Simulation summary

When hexagonal intermetallic Ba₅Ga₆ (No. 187) (at the lattice parameters of Ba₅Al₆) is calculated with SCAN+rVV10, the density of states within about 0.4 eV of the Fermi level is 0.582 states/eV per atom. When Rb2VI5Br (I4mm) is calculated with HSE06, the computed band gap is 1.01 eV.